| formula | space group | system | functional | remark | result |
|---|---|---|---|---|---|
| tetragonal perovskite BTO | - | Si dopant on a Ba site (SiBa) | DD-RSH-CAM | the perfect host is probably unstable at 0 K | trap level E_t − E_v (+/2+) 3.61 eV; trap depth E_c − E_t (+/2+) 0.75 eV; trap level E_t − E_v (0/+) 3.89 eV; trap depth E_c − E_t (0/+) 0.46 eV |
| o-hafnia | Pca2₁, No. 29 | H–H complex (Hᵢ–Hᵢ), in its lowest form at each charge | hybrid DFT (HSE06) | not checked against measurements | change in defect formation energy at -1.5% volumetric strain under hydrostatic deformation, charge state -2, Fermi level at the VBM 132 meV; change in defect formation energy at +1.5% volumetric strain under hydrostatic deformation, charge state -2, Fermi level at the VBM -127 meV; strain-induced shift in formation energy under -2% in-plane biaxial strain on (001), q = -2, E_F = E_VBM -7 meV; strain-induced shift in formation energy under +2% in-plane biaxial strain on (001), q = -2, E_F = E_VBM -126 meV; ΔE^f (q = -2, E_F = E_v, σ ∥ [100], ε = -1%) -74 meV; ΔE^f (q = -2, E_F = E_v, σ ∥ [100], ε = +1%) 62 meV |
| low-density non-crystalline InGaZnO₄ (mass density 5.53 g/cm³) | - | O atom (bonded to 3 In and 1 Ga; 2.93 Å from the defect) at interstitial H (charge +1; as a hydroxyl; nearest metals Ga at 2.3 Å, Ga at 2.3 Å, Zn at 2.5 Å, In at 2.9 Å and In at 3.0 Å) | HSE06 on r²SCAN geometries | such values missed their lab check; a learned potential made the glass; includes a lasting rearrangement of the glass | ¹⁷O quadrupole coupling constant (C_Q) 3.04 MHz |
| gaseous GeEtCl3 | - | name: trichloro(ethyl)germane | ωB97M-V without VV10//ωB97X-D3(BJ) | not checked against measurements | average static electronic dipole polarizability 14.3 Å³ |
| [Ru(cyclo-C(CH₂CH₂)CHCHCHCHCH)(CH₂CHCHCH₂)] adsorbed on the (10-15) surface of ruthenium | - | - | rev-vdW-DF2 | a bond is so stretched that an adsorbate may be little more than its pieces; some starts fell apart, so it may be short-lived | shortest bond from adsorbate Ru to surface Ru 2.50 Å; shortest adsorbate-to-substrate C–Ru bond distance 2.14 Å; shortest adsorbate-to-substrate H–Ru bond distance 2.00 Å; largest C-C bond length inside the adsorbate 1.53 Å; d(C–H) in the adsorbate 1.15 Å; d(Ru–C) in the adsorbate 2.15 Å |
| cubic iridium (Ir) | Fm-3m, No. 225 | O interstitial defect (Oᵢ) | RPBE + defect scattering theory | - | dilute-limit defect resistivity per at.% 4.31 μΩ cm per at.% |
| amorphous oxide with a metal composition of In:Ga:Zn = 3:1:1 | - | O atom (bonded to 1 In and 2 Ga at 1.83 to 2.21 Å), defect-free, quenched sample 3 | HSE06 on r²SCAN geometries | such values missed their lab check; a learned potential made the glass | ¹⁷O quadrupole coupling constant (C_Q) 5.14 MHz |
| hydroxylated α-Al₂O₃(0001) (15.3 bridging OH/nm²) | - | Mo atom (in C10H24MoN3; bonded to 3 N, and to O of the surface) of the adsorbed product of the step O-H* + Mo(NtBu)2(NMe2)2 → O-Mo(NtBu)2(NMe2)* + HNMe2, coverage 0.73 per nm² | r²SCAN ΔSCF on r²SCAN+rVV10 geometries | its lab check passed, but had no case like this; its calibration, in a metal, may not carry over; the product may have lower forms; less sure for a transition metal in a compound | Mo 3d5/2 XPS peak position on a binding-energy scale zeroed at the adsorbate-free surface's vacuum level and calibrated with one measured line 235.01 eV |
| gaseous MoCl4(PMe3) | - | name: tetrachloro(trimethylphosphine)molybdenum | ωB97M-V//ωB97X-D3(BJ) | - | spin degeneracy of the electronic ground state 3 |
| H₂O on OH/H-terminated GaAs(110), one OH per top Ga and one H per top As | - | coverage 0.74 per nm², intact | r²SCAN+rVV10 in VASP | not checked against measurements; the surface is metastable, as it has a lower form; at best metastable, as a reacted form is lower in r2SCAN+rVV10 | adsorption energy E_ads (negative = exothermic) -0.72 eV |
| zinc blende indium(III) arsenide | F-43m, No. 216 | Sb dopant on an As site (SbAs), neutral, 1e20 defects/cm³, 300 K, relaxation-time approximation | HSE06 (partly with r²SCAN force constants) + T-matrix and Boltzmann transport | the same calculation in r2SCAN missed its lab check | 50% accumulation frequency of the lattice thermal conductivity 1.1 THz; Λ_ph at 50% cumulative κ_ph 430 nm |
| beta-silicon nitride | P6₃/m, No. 176 | B dopant on a N site (BN), 2c (on the threefold axis) N site, neutral, B relaxed off the site, 1e20 defects/cm³, averaged over directions | PBEsol (partly with r²SCAN force constants) + T-matrix and Boltzmann transport | the same calculation in r2SCAN missed its lab check; this method makes the pure crystal's conductivity far too high; a defect's relative effect may be much too large | relative lowering of the 300 K lattice thermal conductivity 34 % |
| bare Mo(110) versus methylated amorphous SiO2 (a model of SiOCH), with 2.8 Si-CH3 and 1.4 OH per nm² | - | initial uptake of MoOCl4 with no inhibitor, precursor at 10 Pa | transition-state theory on rev-vdW-DF2//r²SCAN+rVV10 (no better than guessing on published processes) | this method missed its lab check on sticking probabilities; first steps on ideal surfaces, not a film's selectivity; one patch of a glass that a learned potential made; the slab may have a lower form; this approach missed its lab check on selectivity; uptake on Mo(110) may be too high | log10(R_Mo(110)/R_SiOCH) for uptake at 250 °C 4.6; log10(R_Mo(110)/R_SiOCH) for uptake at 400 °C 4.6; log10(R_Mo(110)/R_SiOCH) for uptake at 550 °C 4.6 |
| gaseous SnHCl | - | name: chlorohydridotin | binary-encounter-Bethe (BEB) theory on Hartree-Fock orbitals with an ωB97M-V threshold | not checked against measurements | electron kinetic energy at the ionisation cross-section peak (E_peak) 57 eV |
| amorphous indium-zinc oxide (1:1 In:Zn) | - | H atom (neighbours Zn at 1.83 Å (which has 4 O), In at 1.95 Å (5 O), In at 2.00 Å (5 O); nearest O at 2.36 and 2.37 Å) at an O vacancy holding one H (charge -1; as H on metal; the missing O was bonded to 3 In and 1 Zn; nearest metals In at 1.7 Å, In at 2.3 Å, In at 2.5 Å, In at 2.5 Å and Zn at 3.5 Å) | HSE06 on r²SCAN geometries | such values missed their lab check, which had only other elements; a learned potential made the glass; it may ionize in a larger cell; metals trap two of the electrons, and in HSE06 such forms are almost never as stable as charge +1 | ²H C_Q -0.041 MHz; electric-field-gradient (EFG) asymmetry η 0.69 |
| regular network Ga-O bond near the interface of a-InGaZnO₄ with an a-HfO₂ overlayer | - | 1.4 Å into the amorphous InGaZnO4 from interface 1, total charge 0, reaction: among the atoms of Ga-O + HF, a step that breaks Ga-O, In-O, In-O, In-O, In-F, In-O, In-O, Zn-O, Zn-O, O-Hf, O-Hf and Hf-O and forms Ga-F, Ga-O, Ga-O, Ga-O, In-O, In-O, In-O, In-O, Zn-O, O-Hf, Hf-O, Hf-O and Hf-H | DFT (r2SCAN) | one path at one site in one model; a more direct path may be much lower; may include a change elsewhere in the stack; not checked against measurements | relative energy of the transition state (zero: separated neutral site and HF gas molecule) 0.18 eV |